First-principles data

Cd3GeN in Pm-3m, on the lattice of Mg3GeN by r2SCAN meta-GGA -> theoretical energy gap 0.00 eV
Ga₂AlP₂Sb in P3m1, trigonal, at a pressure of 3 GPa by HSEsol -> theoretical energy gap 0.59 eV
Rb₂PdH₆ in Fm3̄m, cubic, uniaxial strain ε = +1.6% along [110] by M05-2X -> theoretical energy gap 6.66 eV
NaAg₄Br₅ in I4/mmm, tetragonal, +1.6% biaxial strain in (001), no Poisson relaxation by HSE06 hybrid DFT -> theoretical energy gap 2.29 eV
MnRh2Al3 in P4/mmm, on the lattice of MnCo2Al3 by HSE06 hybrid DFT -> theoretical energy gap 0.00 eV
CrSbF₆ in R3̄, rhombohedral, +3% [11̄00]/[0001] shear strain by HSE06 hybrid DFT (remark: doubtful: the k-points may have missed a band edge, or a crossing of bands) -> theoretical energy gap 4.35 eV
LaZnSbN in R3m, rhombohedral, cell parameters taken from LaZnAsN by r2SCAN meta-GGA -> theoretical energy gap 0.00 eV
Ta₂CB in P6̄m2, hexagonal by MS1 -> theoretical energy gap 0.00 eV
Cu3As in Pm-3m by HSE06 hybrid DFT -> theoretical energy gap 1.72 eV
AlB₇N₈ in P3m1, trigonal, +0.5% (0001) biaxial strain by optB88-vdW -> theoretical energy gap 3.46 eV
Mo₆B₃C in Amm2, orthorhombic by r2SCAN+D3(BJ)-ATM+SOC -> theoretical energy gap 0.00 eV
Ta₂O₅ in Cmmm, orthorhombic by DSH -> theoretical energy gap 4.65 eV; vs lab value: Ta2O5 (phase not stated): band gap 4.0 eV (n-type)